Simulation summary

Task: estimate the GW (G₀W₀@PBE) result for Ga2InN3 (P3m1).
Answer: calculated minimum direct energy gap 1.134 eV